First-principles data

Compound  Symmetry  Case  Theory  Remark  Lowest optical phonon at the zone centre (negative if imaginary) [cm⁻¹]
titanium monoaluminide (TiAl)  P-6m2, hexagonal  +3% biaxial strain parallel to (0001)  MEAM (force field)  -  240.2
BaScAg2Sb4  P4mm  -  PET-OMAD-S (machine-learned potential)  -  44.69
RbCs2I3  I4/mmm, tetragonal  +3% strain along [001], no Poisson relaxation  DFT-PBEsol  -  20.01
ordered Sn0.5Ge0.5O2  I-4m2, tetragonal  ε_[001] = +1.2%, uniaxial  DFT-PBE  -  134.4
ordered Hg0.5Zn0.5Te  P-4m2, tetragonal  -  DFT-PBEsol  -  32.71
In2PAs  P-4m2  -  GFN1-xTB (tight binding)  -  33.23
AlYN2  P4/mmm, tetragonal  -  rVV10  -  -315.5
ZrSnSe4  -  sheet  PET-OMat-S+D3(BJ) (machine-learned potential)  -  20.21
AlGa2InAs4  P-4m2, tetragonal  ε_[100] = -3.6%, uniaxial  DFT (r2SCAN)  -  54.02
ScVH2  Pmmm  -  PET-OMat-S (machine-learned potential)  -  166.2
Nb3HfO8  I-42m, tetragonal  -  SevenNet-l3i5 (machine-learned potential)  -  -82.11
ordered Zr0.5Ti0.5Te2  -  2D form, +1.2% in-plane biaxial strain  DFT-PBEsol  doubtful  -201.6
TiSiC2  P6_3mc, hexagonal  ε_biax = +2% in the (0001) plane, all other strains zero  PET-OMAD-S (machine-learned potential)  -  113.8
ordered AlP0.5Sb0.5  R3m, rhombohedral  -0.5% biaxial strain parallel to (0001)  MACE-MPA-0 (machine-learned potential)  -  76.42
AlGaAs2  P-4m2  +1.6% biaxial strain in the (001) plane  DFT-PBEsol  -  58.60
marcasite iron ditelluride  Pnnm, orthorhombic  ε_[010] = -2%, uniaxial  PET-OMat-S (machine-learned potential)  -  98.71
Fe3Au  Pm-3m  -  PET-OMat-S (machine-learned potential)  -  119.9
Al2Ga2P3Sb  Pm, monoclinic  -  DFT-PBEsol  -  63.52
NbLaBa2O6  C2/m, monoclinic  -  DFT-PBE  -  59.95
Cd3HgS2Se2  P3m1, trigonal  +3% biaxial strain parallel to (0001)  DFT-PBEsol  -  23.76
WS2  -  sheet, +2% biaxial strain in its plane  PET-MAD-S 1.6 (machine-learned potential)  -  254.5
MoWO4  Cmmm  -  PET-OMAD-S (machine-learned potential)  -  134.3
IrCoSi2  Pmn21  -  PET-OMat-S (machine-learned potential)  -  108.3
ordered Cd0.5Zn0.5Se  P-4m2, tetragonal  -  Stillinger-Weber (force field)  -  105.5